According to PET-OMAD-S (machine-learned potential), InScAl2N4 (space group Pmm2) has a cell volume per atom of 11.8 Å^3/atom.

At the PET-OMAD-S+D3(BJ) (machine-learned potential) level, W<sub>4</sub>S<sub>5</sub>Se<sub>3</sub> (space group P3m1, #156) shows a cell volume per atom of 17.4 Å^3/atom.

At the GGA-PBE level, molybdenum diboride (space group P6<sub>3</sub>/mmc, #194) shows a density of electronic states g(E) within roughly 0.4 eV on either side of the Fermi level of 0.293 states/eV per atom.

At the GGA-PBEsol level, a free-standing 2D crystal of MoW<sub>3</sub>S<sub>2</sub>Se<sub>6</sub> (strained +1% along both in-plane axes) shows a mean nearest-neighbour distance of 2.465 angstrom, an out-of-plane distance between the outermost atoms of 3.371 angstrom, a distance from sulfur to the closest atom in its first coordination shell of 2.403 angstrom and a longest S–neighbour distance in the first coordination sphere of 2.411 angstrom.

At the GGA-PBE level, CuInIr<sub>4</sub>O<sub>8</sub> (space group F-43m, #216) (-1.2% uniaxial strain parallel to [110]) shows a density of electronic states g(E) within roughly 0.4 eV on either side of the Fermi level of 0.308 states/eV per atom, a strain energy of 0.529 meV per atom and a σ (uniaxial, tension positive) of -1.065 GPa.

At the GGA-PBEsol level, GeHfO<sub>4</sub> (space group F-43m, #216) shows a Voigt–Reuss–Hill shear modulus of 17.95 GPa, a modulus of elasticity (Hill average) of 50.87 GPa, an elastic stiffness constant C<sub>11</sub> of 117.6 GPa, an elastic stiffness constant C<sub>12</sub> of 94.37 GPa, an elastic stiffness constant C<sub>44</sub> of 24.01 GPa and a Poisson's ratio (Hill) of 0.417.

At the GGA-PBEsol level, SiSn (space group I2<sub>1</sub>2<sub>1</sub>2<sub>1</sub>, #24) shows a cell volume per atom of 26.6 Å^3/atom.

According to GGA-PBEsol, CdPbTe<sub>2</sub> (space group P3m1, #156) has an electron effective mass of 0.30 m_e.

At the MACE-MPA-0 (machine-learned potential) level, Y<sub>2</sub>Ti<sub>2</sub>O<sub>3</sub>S<sub>3</sub> (space group P-4m2, #115) (external pressure of 2.5 GPa) shows a cell volume per atom of 17.1 Å^3/atom.

At the PET-OMAD-S (machine-learned potential) level, Ga<sub>3</sub>AlPAs<sub>3</sub> (space group Pm, #6) (remark: without LO-TO splitting) shows an ω<sub>max</sub>(Γ) of 406 cm-1.

According to r²SCAN, MgCdZn<sub>2</sub>O<sub>4</sub> (space group Pm, #6) (shear strain of +3% between the [100] and [010] directions) has a hole eff. mass (directional harmonic avg.) of 0.720 m_e, a strain energy of 1.078 meV per atom and a shearing stress of 0.915 GPa.

At the r²SCAN level, Al2GaInN4 (space group Pm) shows an electron effective mass of 0.21 m_e.